Computed values

HSE06 ΔSCF on r2SCAN+rVV10 geometries gives a surface Mg atom (bonded to 5 O, and to Cl of the adsorbate; level with the adsorbate-free surface's top heavy atom) beside intact adsorbed SiMe3Cl on bare MgO(100) (coverage 0.71 per nm²) (remark: its lab check passed, but had no case like this; at best metastable, as a reacted form is lower) a core-level Mg 2p3/2 binding-energy shift (relative to the substrate's own line) of 0.66 eV.